Calculated properties

1. Be-doped rocksalt Al0.67Sc0.33N with 18.8% cation substitution and charge-compensating vacancies on 6.25% of the nitrogen sites, no applied stress, one SQS realization with cell contents Al23Sc16Be9N45: r2SCAN+rVV10 effective coordination number of aluminum 5.5, mean bond length at Al sites 2.042 Å, effective coordination number of scandium 5.5, mean bond length at Sc sites 2.161 Å, effective coordination number of beryllium 3.0, mean bond length at Be sites 1.712 Å
2. (Al, W)-codoped t-ZrO2 (P42/nmc) with dopants on 12.5% and 6.25% of cation sites, respectively, no applied stress, one SQS realization with cell contents Zr26Al4W2O64: r2SCAN+rVV10 (remark: the tetragonal cell is distorted, and is tetragonal only on average) effective coordination number of aluminum 4.5, mean bond length at Al sites 1.848 Å, effective coordination number of zirconium 6.4, mean bond length at Zr sites 2.137 Å, effective coordination number of tungsten 5.3, mean bond length at W sites 1.898 Å
3. wurtzite AlN with Sc on 33.3% of the cation sites, (0001) film at 0% biaxial strain, one quasi-random Al32Sc16N48 cell: r2SCAN+rVV10 effective coordination number of aluminum 4.0, mean bond length at Al sites 1.907 Å, effective coordination number of scandium 4.0, mean bond length at Sc sites 2.074 Å, effective coordination number of nitrogen 3.8, mean bond length at N sites 1.945 Å
4. rock-salt Al0.67Sc0.33N doped with 16.7 at.% Y (cation basis), no applied stress, one SQS realization with cell contents Al24Sc16Y8N48: r2SCAN+rVV10 effective coordination number of aluminum 5.4, mean bond length at Al sites 2.088 Å, effective coordination number of scandium 5.8, mean bond length at Sc sites 2.205 Å, effective coordination number of yttrium 5.8, mean bond length at Y sites 2.300 Å
5. rock salt AlN with Li on 4.17% of the cation sites and V on 4.17% of the cation sites, stress-free, one quasi-random Al44Li2V2N48 cell: r2SCAN+rVV10 effective coordination number of aluminum 5.9, mean bond length at Al sites 2.015 Å, effective coordination number of vanadium 5.1, mean bond length at V sites 1.945 Å, effective coordination number of lithium 5.9, mean bond length at Li sites 2.108 Å
6. rocksalt AlN co-doped with 8.33% Mg on the cation sublattice and 8.33% O on the anion sublattice, no applied stress, one SQS realization with cell contents Al44Mg4N44O4: r2SCAN+rVV10 effective coordination number of aluminum 6.0, mean bond length at Al sites 2.018 Å, effective coordination number of magnesium 6.0, mean bond length at Mg sites 2.092 Å, effective coordination number of nitrogen 6.0, mean bond length at N sites 2.019 Å
7. layered hexagonal (held flat) AlN with Cr on 25% of the cation sites, stress-free, one quasi-random Al36Cr12N48 cell: r2SCAN+rVV10 (remark: an electronic state is unsure) effective coordination number of aluminum 4.8, mean bond length at Al sites 1.952 Å, effective coordination number of chromium 4.9, mean bond length at Cr sites 2.012 Å, effective coordination number of nitrogen 4.8, mean bond length at N sites 1.966 Å
8. (Zn, Ti)-codoped w-Al0.67Sc0.33N with Zn on 2.08% and Ti on 2.08% of cation sites, no applied stress, one SQS realization with cell contents Al30Sc16TiZnN48: r2SCAN+rVV10 effective coordination number of aluminum 4.0, mean bond length at Al sites 1.906 Å, effective coordination number of scandium 4.0, mean bond length at Sc sites 2.075 Å, effective coordination number of zinc 4.0, mean bond length at Zn sites 2.040 Å
9. zincblende Al0.75Sc0.25N with 2.08% Y cation substitution, no applied stress, one SQS realization with cell contents Al35Sc12YN48: r2SCAN+rVV10 effective coordination number of aluminum 4.0, mean bond length at Al sites 1.910 Å, effective coordination number of scandium 4.0, mean bond length at Sc sites 2.066 Å, effective coordination number of yttrium 4.0, mean bond length at Y sites 2.181 Å
10. vacancy-compensated Al-doped Pca2₁ HfO2, Al on 12.5% of cation sites and vacancies on 3.12% of O sites, (111) growth plane, -2% biaxial strain, disorder represented by a single quasi-random Hf28Al4O62 supercell: r2SCAN+rVV10 (remark: a more distorted form of the stress-free polar phase is lower) effective coordination number of aluminum 4.9, mean bond length at Al sites 1.881 Å, effective coordination number of hafnium 6.4, mean bond length at Hf sites 2.104 Å, effective coordination number of oxygen 3.2, mean bond length at O sites 2.071 Å
11. vacancy-compensated Al-doped Pca2₁ HfO2, Al on 6.25% of cation sites and vacancies on 1.56% of O sites, in-plane cell vectors of the polar phase's (111) plane scaled by +3% biaxial strain, own orientation of lowest energy, one special quasi-random Hf30Al2O63 cell: r2SCAN+rVV10 (remark: the best-oriented polar phase is strongly distorted) effective coordination number of aluminum 5.3, mean bond length at Al sites 1.922 Å, effective coordination number of hafnium 6.4, mean bond length at Hf sites 2.129 Å, effective coordination number of oxygen 3.2, mean bond length at O sites 2.113 Å
12. rutile TiO2 with 1 Al for Ti and 1 Ta for Ti in 8 formula units, lowest arrangement found, (101) film clamped to the lattice of IrO2, space group P1: r2SCAN+rVV10 (remark: not checked against measurements; for one orientation of the dopants) Al effective coordination number 6, maximum deviation of aluminum from its ideal crystallographic position 0.01 Å, average distance from Ta to its bonded neighbors 1.971 Å, shortest Ta–ligand distance 1.957 Å, Ta effective coordination number 6, maximum deviation of tantalum from its ideal crystallographic position 0.03 Å
13. Al0.83Sc0.17N in the flat-layer P6_3/mmc-type hexagonal structure (planarity imposed), 12.5% of cation sites occupied by Y, no applied stress, one SQS realization with cell contents Al34Sc8Y6N48: r2SCAN+rVV10 effective coordination number of aluminum 4.4, mean bond length at Al sites 1.974 Å, effective coordination number of yttrium 4.8, mean bond length at Y sites 2.225 Å, effective coordination number of scandium 4.8, mean bond length at Sc sites 2.114 Å
14. AlN in the flat-layer P6_3/mmc-type hexagonal structure (planarity imposed), 16.7% of cation sites occupied by Gd, no applied stress, one SQS realization with cell contents Al40Gd8N48: r2SCAN+rVV10 effective coordination number of aluminum 4.2, mean bond length at Al sites 1.952 Å, effective coordination number of gadolinium 4.8, mean bond length at Gd sites 2.257 Å, effective coordination number of nitrogen 3.9, mean bond length at N sites 1.970 Å
15. wurtzite AlN doped with Sc (16.7% of all cation sites), with the dopants restricted to alternating c-planes, variable-cell relaxation to zero stress, Al40Sc8N48 supercell: r2SCAN+rVV10 effective coordination number of aluminum 4.0, mean bond length at Al sites 1.900 Å, effective coordination number of scandium 4.0, mean bond length at Sc sites 2.050 Å, effective coordination number of nitrogen 3.9, mean bond length at N sites 1.916 Å
16. Al-substituted anatase TiO2 with 4 Al on the Ti sublattice and 2 vacancies on the O sublattice per 12 f.u., most stable configuration found, cell and ions fully relaxed, C2/c symmetry: r2SCAN+rVV10 (remark: not checked against measurements) Al effective coordination number 4.8, maximum deviation of aluminum from its ideal crystallographic position 0.35 Å, maximum deviation of oxygen from its ideal crystallographic position 1.23 Å
17. In-doped wurtzite AlN with In on 33.3% of cation sites, (0001) growth plane, +3% biaxial strain, disorder represented by a single quasi-random Al32In16N48 supercell: r2SCAN+rVV10 effective coordination number of aluminum 4.0, mean bond length at Al sites 1.935 Å, effective coordination number of indium 4.0, mean bond length at In sites 2.158 Å, effective coordination number of nitrogen 3.7, mean bond length at N sites 1.979 Å
18. antipolar o-ZrO2 (Pbca) with 18.8% Al cation substitution compensated by 4.69% vacancies on the O sublattice, no applied stress, one SQS realization with cell contents Zr26Al6O61: r2SCAN+rVV10 effective coordination number of aluminum 5.0, mean bond length at Al sites 1.888 Å, effective coordination number of zirconium 6.5, mean bond length at Zr sites 2.136 Å, effective coordination number of oxygen 3.1, mean bond length at O sites 2.072 Å
19. zinc blende AlN with Hf on 8.33% of the cation sites and C on 8.33% of the anion sites, stress-free, one quasi-random Al44Hf4C4N44 cell: r2SCAN+rVV10 effective coordination number of aluminum 4.0, mean bond length at Al sites 1.906 Å, effective coordination number of hafnium 4.0, mean bond length at Hf sites 2.060 Å, effective coordination number of nitrogen 4.0, mean bond length at N sites 1.909 Å
20. wurtzite AlN with Mg on 16.7% of the cation sites and Hf on 16.7% of the cation sites, (0001) film at -1% biaxial strain, one quasi-random Al32Mg8Hf8N48 cell: r2SCAN+rVV10 effective coordination number of aluminum 3.9, mean bond length at Al sites 1.895 Å, effective coordination number of magnesium 3.9, mean bond length at Mg sites 2.050 Å, effective coordination number of hafnium 4.0, mean bond length at Hf sites 2.034 Å
21. Sc-doped wurtzite AlN with Sc on 50% of cation sites, (0001) growth plane, -1% biaxial strain, disorder represented by a single quasi-random Al24Sc24N48 supercell: r2SCAN+rVV10 effective coordination number of aluminum 4.0, mean bond length at Al sites 1.909 Å, effective coordination number of scandium 4.0, mean bond length at Sc sites 2.085 Å, effective coordination number of nitrogen 3.8, mean bond length at N sites 1.977 Å
22. wurtzite AlN with Zn on 4.17% of the cation sites and Zr on 4.17% of the cation sites, stress-free, one quasi-random Al44Zn2Zr2N48 cell: r2SCAN+rVV10 effective coordination number of aluminum 4.0, mean bond length at Al sites 1.892 Å, effective coordination number of zinc 4.0, mean bond length at Zn sites 2.029 Å, effective coordination number of zirconium 4.0, mean bond length at Zr sites 2.049 Å
23. B-doped wurtzite Al0.67Sc0.33N with B on 4.17% of cation sites, no applied stress, one SQS realization with cell contents Al30Sc16B2N48: r2SCAN+rVV10 effective coordination number of aluminum 4.0, mean bond length at Al sites 1.904 Å, effective coordination number of scandium 4.0, mean bond length at Sc sites 2.080 Å, effective coordination number of boron 3.0, mean bond length at B sites 1.528 Å
24. AlN, layered hexagonal, buckling suppressed by constraint, cation-site dopants Be (16.7%) and Hf (16.7%), no applied stress, one SQS realization with cell contents Al32Be8Hf8N48: r2SCAN+rVV10 effective coordination number of aluminum 4.3, mean bond length at Al sites 1.936 Å, effective coordination number of beryllium 3.1, mean bond length at Be sites 1.806 Å, effective coordination number of hafnium 4.7, mean bond length at Hf sites 2.070 Å